Simulation summary

compound; system; method; remark; result
low-cristobalite SiO2(101) (single-silanol coverage: 4.9 nm⁻²); band of the O-H stretch of weakly hydrogen-bonded OH bonded to Si (one mode per cell) at the reacting site before the step O-H* + GaMe3 → O-GaMe2* + CH4, 1.6 nm² per periodic cell; PBEsol; not checked against measurements; IIR per cell (E ⊥ surface) 15 km/mol
2×1-reconstructed (100) face of germanium with each row consisting of identically oriented OH–Ge–Ge–H dimers; band of the torsion of OH bonded to Ge (one mode per cell) at the reacting site after the step O-H* + Hf(NMe2)4 → O-Hf(NMe2)3* + HNMe2, 1.3 nm² per periodic cell; r2SCAN+rVV10; "not checked against measurements; this method's intensities are noisy on Si and Ge, and weak ones by twofold or more; the product may have lower forms"; IIR per cell (E ⊥ surface) 0.2 km/mol
hydroxylated monoclinic HfO2(-111), with 2.3 terminal OH and 2.3 bridging OH per nm²; "band of the bend of OH bonded to two Hf (the 2nd highest in wavenumber of 4 such; one mode per cell) at the reacting site before the step (O)2HfCl2* + H2O → (O)2HfCl(OH)* + HCl (earlier: HfCl4 binds at O-H and loses Cl as HCl, then the grafted group loses Cl as HCl to another O-H), 1.3 nm² cell"; r2SCAN+rVV10; not checked against measurements; IIR per cell (E ⊥ surface) 5.7 km/mol
hydrogen-covered 2×1 silicon (001) surface; "band of the Si-H stretch of SiH bonded to two Si (one mode per cell) at the reacting site after the step H* + H* → H2(g) (with both atoms from the first of two neighbouring top atoms that aren't dimerised (SiH-H and SiH-H); each site atom also has an outer H), 2.4 nm² per periodic cell"; PBEsol; "not checked against measurements; the product may have lower forms; rough, from few k-points"; IIR per cell (in-plane, x + y) 8.8 km/mol
β-Si3N4(0001) functionalized with NH2 at 6.0/nm² and NH at 6.0/nm²; "band of the antisymmetric Mo-F stretch of F bonded to Mo (mixed with the wag of NH2 bonded to Si; motion of the slab's own bonds; 5 modes per cell) at the reacting site before the step N-MoF5* + N2H4 → N-MoF4(NHNH2)* + HF (earlier: MoF6 binds at N-H and loses F as HF; one surface proton had also moved), 1.5 nm² per periodic cell"; PBEsol; "not checked against measurements; less sure, as it couples to atoms that were held"; IIR per cell (E ⊥ surface) 46 km/mol
OH-terminated α-Al2O3(0001) with 15.3 bridging OH nm⁻²; band of the O-H stretch of hydrogen-bonded OH bonded to two Al (2 modes per cell) at the reacting site before the step O-H* + HfCl4 → O-HfCl3* + HCl, 1.4 nm² per periodic cell; r2SCAN+rVV10; not checked against measurements; IIR per cell (E ⊥ surface) 0.5 km/mol
AlN(10-10) slab with a single H adsorbed on every top-layer N and a single NH2 on every top-layer Al; "band of the antisymmetric Al-N stretch of NH bonded to three Al (mixed with the skeletal bend at NH bonded to three Al; one mode per cell) at the reacting site after the step N-H* + Hf(NEtMe)4 → N-Hf(NEtMe)3* + HNEtMe, 0.9 nm² per periodic cell"; r2SCAN+rVV10; "not checked against measurements; noisy force constants; the product may have lower forms"; IIR per cell (E ⊥ surface) 5.1 km/mol
bare Ru(0001) surface; band of the antisymmetric Si-C stretch of CH3 bonded to Ru and Si (one mode per cell) at the reacting site before the step Cl* + SiMe3* → SiMe3Cl (earlier: SiMe3Cl dissociates at its bond to Cl), 1.0 nm² per periodic cell; r2SCAN+rVV10; not checked against measurements; IIR per cell (E ⊥ surface) 0.1 km/mol